GGA-PBEsol run on IrPtNiGa (space group P4/nmm) finished: calculated band-gap energy = 0.00 eV
DFT-LDA run on HfTe (space group P4/nmm), +2.4% isotropic strain within the (001) plane finished: calculated band-gap energy = 0.00 eV
HSE06@PBE run on BiOBr (bismuth oxide bromide), freestanding sheet, at the lattice parameters of BiOCl finished: calculated band-gap energy = 3.45 eV
AM05 run on Sc2C (discandium carbide) (space group P-3m1) finished: calculated band-gap energy = 0.00 eV
HSE06 hybrid DFT run on PbGe3SSe3 (space group Cm), ε_[010] = -2.25%, uniaxial finished: calculated band-gap energy = 0.59 eV
optB88-vdW run on Sr2Ag2Bi2Se3S3 (space group Pm) finished: calculated band-gap energy = 0.94 eV
evGW@r2SCAN run on In3GaPAs3 (space group Cm), -1% isotropic strain within the (001) plane finished: calculated band-gap energy = 0.72 eV
HSE06 hybrid DFT run on Ti5CuNi2 (space group P42/mmc) finished: calculated band-gap energy = 0.00 eV
WC run on Ag3SeH (space group Pm-3m), at the lattice parameters of Na3SeH finished: calculated band-gap energy = 0.00 eV
r2SCAN meta-GGA run on K2SrPbSi2O7 (space group P3) finished: calculated band-gap energy = 3.63 eV
optB88-vdW run on C8H7ClO2Ru (space group P-1), +3% biaxial strain parallel to (001), zero out-of-plane strain finished: calculated band-gap energy = 2.65 eV
GGA-PBEsol run on In7GaSb5As3 (space group P3m1) finished: calculated band-gap energy = 0.00 eV
TASK run on CsRbPb2Br6 (space group P4/mmm) finished: calculated band-gap energy = 3.07 eV
GGA-PBEsol run on LaY2Co4Ga2 (space group C2/m) finished: calculated band-gap energy = 0.00 eV
mBEEF run on Zr3TiSe2Te6 (space group P2/m) finished: calculated band-gap energy = 0.00 eV
HSE06 hybrid DFT run on Hf2TiCrN4 (space group Pmm2) finished: calculated band-gap energy = 0.00 eV